Calculated properties

According to DFT (r2SCAN), Zr4Sn [Imma] has a principal component of the electric field gradient at the tin site of -3.16 ×10²¹ V/m² and a quadrupole asymmetry parameter for tin of 0.83.
At the r2SCAN+rVV10 level, C15H8N2OS [P21] shows an abs(C_Q) for S of 26.0 MHz and a highest pure quadrupole resonance frequency of sulfur of 13.8 MHz.